Simulation summary

DFT (PBEsol) predicts that Ga substituting for Co in a sheet of CoPtSe4 (1 in 6) has a ΔE_sub of -0.24 eV.